Simulation summary

PBEsol gives Zn$_2$CrO$_4$ (C2/c, #15) a ΔE$_f$ of -1.47 eV atom⁻¹.
SevenNet-0 (machine-learned potential) gives NbIr$_2$Cu$_3$Al$_2$ (P3m1, #156) a ΔE$_f$ of -0.35 eV atom⁻¹.
MACE-MPA-0 (machine-learned potential) predicts that Mo$_4$Al$_3$ (Fmmm, #69) has a ΔE$_f$ of -0.10 eV atom⁻¹.
SevenNet-0+D3(BJ) (machine-learned potential) predicts that CAl4Br6O (R3m) has a ΔE$_f$ of -0.76 eV atom⁻¹.
r2SCAN predicts that Mg$_4$Nb$_2$Se$_9$ (P6$_3$/m, #176) has a ΔE$_f$ of -1.07 eV atom⁻¹.
MS2 predicts that Sn2GeTe3 (Immm) (remark: doubtful: it includes the strain energy of another functional's geometry) has a ΔE$_f$ of -0.19 eV atom⁻¹.
WC gives CoPd$_4$ (I4/m, #87) (spin-polarized, FM) (remark: doubtful: it includes the strain energy of another functional's geometry) a ΔE$_f$ of 0.03 eV atom⁻¹.
r2SCAN predicts that W$_2$Pt$_4$CuNi (P4/nmm, #129) has a ΔE$_f$ of -0.19 eV atom⁻¹.
MS2 predicts that SnGe (P6$_3$/mmc, #194) (remark: doubtful: it includes the strain energy of another functional's geometry) has a ΔE$_f$ of 0.16 eV atom⁻¹.
r2SCAN-L predicts that NbWZr2S8 (P3m1) (remark: doubtful: it includes the strain energy of another functional's geometry) has a ΔE$_f$ of -1.23 eV atom⁻¹.
rMS-RPBEl gives SrMnAlIn$_2$ (P4/mmm, #123) (remark: not the ground state; doubtful) a ΔE$_f$ of -0.05 eV atom⁻¹.
SevenNet-0 (machine-learned potential) predicts that Al2SnSe (I-42d) has a ΔE$_f$ of -0.25 eV atom⁻¹.
TM predicts that PbCdSn$_2$Se$_4$ (Cmme, #67) (remark: doubtful: it includes the strain energy of another functional's geometry) has a ΔE$_f$ of -0.47 eV atom⁻¹.
r2SCAN predicts that Sc$_2$CoAs (Amm2, #38) has a ΔE$_f$ of -0.84 eV atom⁻¹.
GAM gives Sr$_2$Cu$_2$CdO$_2$Se$_2$ (I4/mmm, #139) a ΔE$_f$ of -1.01 eV atom⁻¹.
r2SCAN gives HfTa$_3$W$_4$ (P4/mmm, #123) a ΔE$_f$ of -0.01 eV atom⁻¹.